Q: What does r²SCAN-L give for inverse Heusler GaMn₂Ni [F-43m]?
A: The formation energy is -0.08 eV/atom.

Q: What does HSE06 give for TaAl₂W₃ intermetallic [P4/mmm]?
A: The volume is 15.7 Å³/atom.

Task: estimate the MS0 result for Sc4Co [I4/m] (-0.5% biaxial strain in the (100) plane).
Answer: density of states within about 0.2 eV of the Fermi level 1.096 states/eV per atom

Q: What does r²SCAN+D3(BJ)+SOC give for BaCa₄Cd intermetallic [P4/mmm] (-1.5% biaxial strain in the (001) plane)?
A: The volume is 39.6 Å³/atom.

Task: estimate the PBEsol result for LiScAuAl intermetallic [F-43m].
Answer: bulk modulus 100 GPa

Q: What does LDA give for ordered Zr₂As₀.₅P₀.₅ [Imma]?
A: The density of states within about 0.4 eV of the Fermi level is 0.608 states/eV per atom.

Task: estimate the EAM (force field) result for WPd3 [I4/mmm] (remark: without LO-TO splitting).
Answer: highest zone-center phonon frequency 195 cm-1

Q: What does r2SCAN give for fcc Pt?
A: The electron-phonon coupling constant λ is 0.681 and the electrons' mean free path at 300 K is 5.095 nm.
When it is measured, the electron–phonon coupling constant is 0.6 (empirical, from tunnelling, Tc and specific heat).

Task: estimate the HSE06 result for NiAg₂Cu₃ intermetallic [P2/m].
Answer: density of states within about 0.2 eV of the Fermi level 0.271 states/eV per atom

Task: estimate the LDA result for ordered AlAs₀.₂Sb₀.₈ [I-4m2] (remark: doubtful: it includes the strain energy of another functional's geometry).
Answer: formation energy -0.19 eV/atom

Q: What does vdW-DF2 give for In2Ga2AsSb3 [Pmm2]?
A: The formation energy is -0.16 eV/atom.

Q: What does LDA give for MgTiNi₄ intermetallic [F-43m]?
A: The density of states within about 0.2 eV of the Fermi level is 0.673 states/eV per atom.

Task: estimate the r2SCAN result for Zr4GaC2S [P-6m2].
Answer: resistivity from phonons at 300 K (along c) 53.09 μΩ cm, electron-phonon coupling constant λ 0.246 and electrons' mean free path at 300 K 10.80 nm

Q: What does PBEsol give for ordered Hf₀.₅Zr₁.₅N₂Se [Cm]?
A: The volume is 14.9 Å³/atom.

Q: What does HSE06 give for Sn2Si3Ge5 [R3m]?
A: The computed smallest direct gap is 0.380 eV and the hole mass (harmonic mean over directions) is 0.109 m_e.

Task: estimate the PBEsol result for the calcium magnesium antimonide CaMg₂Sb₂ [P-3m1] (+1% biaxial strain in the (0001) plane) (remark: without LO-TO splitting).
Answer: highest zone-center phonon frequency 242 cm-1